{"compound": "Ag2CdGeTe3S", "space_group": "Cm, No. 8", "method": "r²SCAN+rVV10", "calculated electronic band gap [eV]": 0.3}
{"compound": "AgIn2AsS2", "space_group": "Cm", "method": "an optimally tuned hybrid with spin-orbit coupling", "calculated electronic band gap [eV]": 1.0}
{"compound": "CuAu-I GaAlAs2", "method": "G0W0 with spin-orbit coupling", "calculated electronic band gap [eV]": 2.0}
{"compound": "HoMgFe2Co2", "space_group": "Imm2, No. 44", "method": "r²SCAN+rVV10", "remark": "4f levels left out", "calculated electronic band gap [eV]": 0.0}